Pb2RhF8 in P-1, #2 by r2SCAN => electron mass (at 5° from b) 5.9 m_e, electron mass (at 18° from a) 21 m_e
EuV2PoO8 in I-4m2, #119 by r2SCAN => electron mass (in the ab plane) 11 m_e, electron mass (along c) 1.5 m_e
Ca2LaAgS4 in P2/m, #10 by r2SCAN => electron mass (along [101]) 0.39 m_e, electron mass (along b) 0.41 m_e, electron mass (at 2° from [10−1]) 9.3 m_e
SrLaAuTe2S in Cmcm, #63 by r2SCAN+rVV10 => electron mass (along a) 0.28 m_e, electron mass (along c) 0.53 m_e, electron mass (along b) 0.66 m_e
Na2TlCl5 in Cmcm by r2SCAN+rVV10 => electron mass (along c) 0.47 m_e, electron mass (along a) 0.69 m_e, electron mass (along b) 1.3 m_e
VI2Br in Amm2, #38 by r2SCAN+U+rVV10 => electron mass (along b) 5.2 m_e, electron mass (along c) 9.2 m_e, electron mass (along a) 44 m_e
C16H10BrNO3 in P-1, #2 by r2SCAN+rVV10 => electron mass (at 3° from a) 1.0 m_e, electron mass (at 16° from the normal to the ac plane) 7.0 m_e, electron mass (at 19° from c) 11 m_e
CsLiHgTe2 in I-4m2, #119 by r2SCAN+rVV10 => electron mass (in the ab plane) 0.18 m_e, electron mass (along c) 0.15 m_e
CsYS4 in P4/nbm, #125 by r2SCAN+rVV10 => electron mass (in the ab plane) 0.44 m_e, electron mass (along c) 3.2 m_e
Cs2SrP2O6 in R-3m by r2SCAN => electron mass (in the ab plane) 0.60 m_e, electron mass (along c) 0.55 m_e
Ag2MnSiS4 in I-42m, #121 by r2SCAN => electron mass (in the ab plane) 0.44 m_e, electron mass (along c) 0.58 m_e
C7H3N2NaO6 in P3_121, #152 by r2SCAN+rVV10 => electron mass (in the ab plane) 16 m_e, electron mass (along c) 4.8 m_e
SrLa3MgAlO8 in Amm2, #38 by r2SCAN => electron mass (along a) 0.54 m_e, electron mass (along b) 0.54 m_e, electron mass (along c) 0.85 m_e
LiMgMoF6 in P-31c by r2SCAN+U => electron mass (in the ab plane) 33 m_e
Na3EuBr6 in R3 by r2SCAN+rVV10 => electron mass (in the ab plane) 9.8 m_e, electron mass (along c) 20 m_e
orthorhombic perovskite yttrium scandate by r2SCAN => electron mass (along b) 1.8 m_e, electron mass (along a) 3.5 m_e, electron mass (along c) 5.0 m_e